First-principles data

Formula	System	Functional	Remark	BE(Ru 3d5/2) relative to the Fermi edge with single-line experimental calibration [eV]	Ruthenium 3d5/2 core-electron binding energy shift (ΔCEBE) from the same level in the substrate [eV]
bare Ru(0001)	Ru atom (in C14H18Ru; bonded to H and 6 C, and to 3 Ru of the surface) of reacted Ru(EtCp)2 (rearranged), coverage 0.99 per nm²	PBEsol ΔSCF on r2SCAN+rVV10 geometries	its lab check passed, but had no case like this; other products may be lower; less sure for a transition metal in a compound	279.97	-0.03